First-principles data

| crystal | symmetry | system | theory | remark | average electron effective mass [m0] |
|---|---|---|---|---|---|
| ordered SnS0.25Se1.75 | Cm, No. 8 | isolated sheet, 2-layer | rVV10 | doubtful | 0.34 |
| ZrHfN2O | I4mm, No. 107 | - | TM | doubtful | 0.34 |
| gamma-H4NI | - | isolated sheet, 2-layer | HSE06+D3 | - | 0.39 |
| ordered KInAs0.5P0.5 | P-1, No. 2 | - | BEEF-vdW | - | 0.20 |
| Cs3RbPt2Bi4 | Amm2 | - | GGA-PBEsol | - | 0.17 |
| VGa2PO8 | P-4, No. 81 | - | HSE06 | - | 2.98 |
| PbBa2F6 | Immm, No. 71 | - | LDA | - | 0.95 |
| hafnium germanate (HfGeO4) | I4_1/amd, No. 141 | - | r²SCAN | - | 0.47 |
| MgCsP | P4/nmm, No. 129 | - | TASK | - | 0.44 |
| Cs5HBr4 | I4/mmm, No. 139 | - | r2SCAN+D3(BJ)+SOC | - | 0.53 |
| ordered Mg0.25Cd0.75S0.25Te0.75 | P3m1, No. 156 | - | LDA | - | 0.08 |
| CsKS | Pnma | - | r²SCAN | - | 0.31 |
| CaKClBr2 | Cmcm, No. 63 | - | r²SCAN | - | 0.77 |
| ordered Mg1.5Zn0.5BiSbN4 | P1, No. 1 | - | r²SCAN | - | 0.62 |
| Pb2GeBr6 | P-31m, No. 162 | isolated sheet, 2-layer | rVV10 | - | 0.30 |
| ordered AgAl0.25In0.25Ga0.5S2 | C2/m, No. 12 | - | GGA-PBEsol | doubtful | 0.37 |
| ordered Ga0.8Al0.2P0.6Sb0.4 | Cm, No. 8 | - | LDA | - | 0.21 |
| ordered SbSe1.5S0.5 | Cm, No. 8 | - | r2SCAN+D3(BJ) | doubtful | 0.34 |
| AuAgFr2Cl6 | I4/mmm, No. 139 | - | r2SCAN+rVV10 | - | 0.77 |
| Nb2BiYO8 | I-4, No. 82 | - | SCAN+rVV10 | - | 1.53 |
| K2PdTe2 | Immm | - | HSE06 | - | 0.38 |
| AuBa2N | R-3m, No. 166 | - | GGA-PBEsol | - | 0.20 |
| ordered SnHf0.5Zr0.5S3 | Pmc2_1, No. 26 | - | r²SCAN | - | 0.78 |
| BiSbSeTe2 | R-3m, No. 166 | isolated sheet, 2-layer | r2SCAN+D4 | - | 0.10 |